Simulation summary

| compound | symmetry | system | functional | remark | surface energy [J/m2] |
|---|---|---|---|---|---|
| orthorhombic ordered AgTe0.5SSe0.5 | Cmc2_1 | (010) facet, 12.6 Å thick layer | GGA-PBEsol | - | 0.05 |
| Cd4HgS4Se | Imm2 | (010) surface, 8.3 Å film | optB88-vdW | doubtful: it includes the strain energy of another functional's geometry | 0.47 |
| tetragonal AuAg2In | I-4m2 | (100) facet, 8.3 Å thick layer | rVV10 | doubtful: it includes the strain energy of another functional's geometry | 0.91 |
| tetragonal Ta4Rh5In | P4/mmm | (110) facet, 4.1 Å thick layer | r²SCAN | - | 2.29 |
| trigonal Ti3Pt2NiGe3 | P3m1 | (11-20) facet, 8.2 Å thick layer | LDA | doubtful: it includes the strain energy of another functional's geometry | 2.41 |
| AgAl6 | I4/mmm | (001) surface, 13.7 Å film | GGA-PBEsol | - | 1.24 |
| orthorhombic NaLiTe | Pnma | (001) facet, 8.3 Å thick layer | vdW-DF2 | doubtful: it includes the strain energy of another functional's geometry | 0.39 |
| hexagonal HfAgZn | P-6m2 | (11-20) facet, 11.3 Å thick layer | HSE | doubtful: it includes the strain energy of another functional's geometry | 1.56 |
| Ga3AlP2Sb2 | P3m1 | (11-20) surface, 6.1 Å film | PET-OMAD-S (machine-learned potential) | - | 0.53 |
| monoclinic CoCu2 | P2/m | (001) facet, 18.5 Å thick layer | SevenNet-0 (machine-learned potential) | - | 1.53 |
| rhombohedral Ba2PtCu | R3m | (11-20) facet, 4.4 Å thick layer | HSE | doubtful: it includes the strain energy of another functional's geometry | 0.49 |
| CaIn2SnBi2 | Pmc21 | (110) surface, 4.2 Å film | GGA-PBEsol | - | 0.46 |
| monoclinic BeP2 | P2_1/c | (001) facet, 10.3 Å thick layer | GGA-PBEsol | - | 1.22 |
| SrZnBiH | P3m1 | (11-20) surface, 13.5 Å film | BEEF-vdW | doubtful: it includes the strain energy of another functional's geometry | 0.45 |
| tetragonal YPdBi2 | P4/nmm | (100) facet, 6.9 Å thick layer | BLYP | doubtful: it includes the strain energy of another functional's geometry | 0.35 |
| Ti2MoAl | P4/mmm | (110) surface, 11.4 Å film | r2SCAN+SOC | - | 2.26 |
| monoclinic Ru2O5 | C2/m | (100) facet, 7.7 Å thick layer | MACE-MPA-0 (machine-learned potential) | - | 0.53 |
| TiCoAl | P63/mmc | (10-10) surface, 3.6 Å film | SevenNet-l3i5 (machine-learned potential) | - | 2.10 |
| tetragonal Ba2Rh | P4_2/mnm | (001) facet, 11.4 Å thick layer | r2SCAN+SOC | - | 0.51 |
| hexagonal Ba4IrCuZn2 | P-6m2 | (11-20) facet, 8.9 Å thick layer | HSE | doubtful: it includes the strain energy of another functional's geometry | 0.48 |
| Y2AuSi2 | P4/mbm | (100) surface, 6.8 Å film | BLYP | doubtful: it includes the strain energy of another functional's geometry | 0.81 |
| rhombohedral Pb2CGe | R3m | (11-20) facet, 6.1 Å thick layer | r2SCAN+D3(BJ) | doubtful: it includes the strain energy of another functional's geometry | -0.01 |
| TlF | Pmmn | (010) surface, 8.9 Å film | WC | doubtful: it includes the strain energy of another functional's geometry | 0.19 |
| tetragonal Ca5Pd4Ag | P4/mmm | (101) facet, 6.9 Å thick layer | r²SCAN | - | 1.11 |